InTl [R$\bar{3}$m, #166], (11$\bar{2}$0) face, film 5.2 angstroms in thickness
functional: revPBE
average DOS within approximately ±0.2 eV of the Fermi level: 0.624 states/eV per atom

CoRuSi$_2$Sb$_2$ [R3m, #160], neutral ruthenium-on-antimony antisite defect (next to 1 Co, 3 Ru and 6 Si), periodic cell with 24 atoms
functional: DFT-PBEsol
average DOS within approximately ±0.4 eV of the Fermi level: 0.469 states/eV per atom

MnMgGe [P4/nmm, #129], (001) face, film 6.4 angstroms in thickness
functional: DFT-PBE
net spin moment: 0.75 Bohr magnetons per atom

Zr$_3$CN$_2$ [I4/mmm, #139], chlorine substituting for nitrogen, sublattice concentration 1/10
functional: DFT-PBEsol
lattice parameter a: 3.279 Å
c lattice constant: 13.96 Å
average nearest-neighbor distance at the 6-coordinate dopant site: 2.535 Å
volume change per atom: 3.121 %

nickeline (NiAs), (11$\bar{2}$0) face, film 5.5 angstroms in thickness
functional: DFT-PBE
mean nearest-neighbour (NN) spacing: 2.351 Å
geometric slab thickness excluding atomic radii: 3.670 Å
min. internuclear distance: 2.315 Å

ordered AlP$_{0.5}$Sb$_{0.5}$ [R3m, #160], (11$\bar{2}$0) face, film 4.1 angstroms in thickness
functional: PBE0@PBE
calculated minimum direct energy gap: 3.286 eV

delta-MoN [P63mc], W substituting for Mo (site 2 of 2), 4.17% W
functional: DFT-PBEsol
average DOS within approximately ±0.4 eV of the Fermi level: 0.400 states/eV per atom

ZrCl$_3$ [P6$_3$/mcm, #193]
functional: revPBE
average DOS within approximately ±0.4 eV of the Fermi level: 0.314 states/eV per atom

ordered InTe$_{0.5}$Se$_{0.5}$ [Cm, #8], nanosheet, 1-layer-thick film
functional: DFT (LDA)
orientationally averaged effective hole mass (harmonic average): 3.829 m₀

gamma-CuTi [P4/nmm, #129], (100) face, film 6.2 angstroms in thickness
functional: PET-OMAD-S (machine-learned potential)
γ$_{surf}$: 2.29 J m-2

ordered AlP$_{0.5}$As$_{0.5}$ [R3m, #160], (11$\bar{2}$0) face, film 15.8 angstroms in thickness
functional: HSEsol
calculated bandgap energy: 1.68 eV

Co$_2$B [I4/mcm, #140], chlorine substituting for boron, sublattice concentration 1/8
functional: DFT (LDA)
average DOS within approximately ±0.4 eV of the Fermi level: 1.131 states/eV per atom
spin polarisation of the electronic states near the Fermi level: -49.05 %
total spin magnetic moment of the cell: 14.17 μB
largest on-site spin moment: 0.935 μB

kyanite (Al$_2$SiO$_5$), neutral vacancy on the oxygen sublattice (site 5 of 10), periodic cell with 32 atoms
functional: DFT-r2SCAN
calculated largest gap near E$_F$: 4.025 eV
calculated energy of the lowest unoccupied state relative to the highest occupied state: 4.025 eV
measured: undoped Al2SiO5 (kyanite, P-1): band gap = 9.4 eV (300 K, normal-incidence specular reflectance)

In3GaN4 [Pm]
functional: PET-MAD-S 1.6 (machine-learned potential)
formation energy: -0.23 eV per atom

GaRu$_3$ [P6$_3$/mmc, #194], (0001) face, film 4.3 angstroms in thickness
functional: DFT-PBEsol
average DOS within approximately ±0.2 eV of the Fermi level: 1.140 states/eV per atom

SnPbS$_2$ [C2/m, #12], (100) face, film 8.2 angstroms in thickness
functional: DFT-PBE
γ$_{surf}$: 0.21 J m-2